First-principles data

Formula  Space group  Case  Method  Remark  Result  lab value
Mn2CoFe3  P-3m1  -  r2SCAN-L  doubtful: it includes the strain energy of another functional's geometry  CoFe–MnFe mixing energy (Pm-3m endmembers as reference) 43.50 meV/atom  -
Y6AsBi4Sb  C2  -  DFT (PBEsol)  -  ΔH_f -1.10 eV per atom  -
La2GaAl2Ge(11-20)  P-6m2  6.5 Å film  DFT (r2SCAN)  -  specific surface energy 1.25 J/m²  -
CaLa2Ni4Ga2  C2/m  Cu atom occupying a Ni lattice site (4-fold site), 1 in 12  r2SCAN+rVV10  -  DOS near E_F (about ±0.4 eV) 0.611 states/eV per atom  -
Co6BSi2  P-62m  neutral Co on the Si site, 27-atom cell, from the pure elements  r2SCAN+rVV10  -  E_f 1.21 eV  -
Heusler ScCu2Ga  -  -  DFT (r2SCAN)  -  DOS near E_F (about ±0.4 eV) 0.329 states/eV per atom  -
Ba2RhAgN  P4/mmm  P atom occupying a N lattice site, 1 in 6  DFT (r2SCAN)  -  substitution energy -0.17 eV  -
Ba2PtAuAl4  -  (010) film, about 8 Å thick (on the ordered crystal's own axes), with Sn for the outermost Al  hybrid DFT (HSE06)  doubtful: this k-mesh is coarse for a metal  work function 3.78 eV  -
Sc4TiN4  I4/m  Zr atom occupying a Sc lattice site, 1 in 16  DFT (r2SCAN)  -  lattice constant a 7.020 Å; lattice parameter c 4.508 Å; mean dopant-site bond length (CN = 5) 2.246 Å; volume change per atom 0.343 %  -
Ti2W5C3N4  P3m1  -  hybrid DFT (HSE06)  -  ΔH_f -0.50 eV per atom  -
A15 V3Ni  -  Ti atom occupying a vanadium lattice site, 1 in 24  hybrid DFT (HSE06)  -  substitution energy -0.10 eV  -
InGa3AlN5  Imm2  neutral In vacancy, 50-atom cell, from the pure elements  TM  doubtful: it includes the strain energy of another functional's geometry  E_f 5.25 eV  -
Zn6SnO8  Fm-3m  -  hybrid DFT (HSE06)  -  volume per atom 10.8 Å³ per atom  -
Ga2AlN3  P-4m2  C atom occupying a N lattice site (site 1 of 3), 1 in 24  DFT (r2SCAN)  -  lattice constant a 3.149 Å; lattice parameter c 13.44 Å; mean dopant-site bond length (CN = 4) 1.969 Å; volume change per atom 0.477 %  -
Hf2TaNbC4  R-3m  -  DFT (PBEsol)  -  DOS near E_F (about ±0.4 eV) 0.289 states/eV per atom  -
BaNi2SnSb  P4/nmm  neutral Ba vacancy, 30-atom cell  r2SCAN+SOC  -  DOS near E_F (about ±0.4 eV) 0.692 states/eV per atom  -
MgSnO2  Fmm2  -  r2SCAN+D3(BJ)  -  theoretical width of the largest electronic gap close to E_F 3.124 eV; theoretical energy gap between occupied and unoccupied states 3.124 eV  -
LaRh2P2  P4/nmm  -  r2SCAN+SOC  -  volume per atom 17.0 Å³ per atom  -
GeSeTe  Pmm2  -  r2SCAN+D3(BJ)  -  lattice constant a 3.703 Å; lattice parameter b 3.933 Å; lattice parameter c 5.897 Å; D_calc 5.398 g/cc; average nearest-neighbor distance ⟨d_NN⟩ 2.472 Å; average interlayer distance d 5.897 Å  GeSeTe (α): density = 5.6 g/cm³
RbIO3  Pmn21  F atom occupying an O lattice site (2-fold site), 1 in 24  SevenNet-0+D3(BJ) (machine-learned potential)  -  substitution energy -1.35 eV  -
Rb5RhSeO2  P4/mmm  -  hybrid DFT (HSE06)  -  theoretical width of the largest electronic gap close to E_F 2.660 eV; theoretical energy gap between occupied and unoccupied states 2.660 eV; highest spin moment of any atom 1.469 μ_B  -
La2AsSe(110)  P4/mmm  9.1 Å film  DFT (PBEsol)  doubtful  DOS near E_F (about ±0.2 eV) 0.344 states/eV per atom  -
Mn2PtGe  P4/mmm  In atom occupying a Ge lattice site, 1 in 8  DFT (r2SCAN)  -  substitution energy 0.00 eV  -
TiPd2In  P63/mmc  -  DFT (PBEsol)  -  volume per atom 17.0 Å³ per atom  -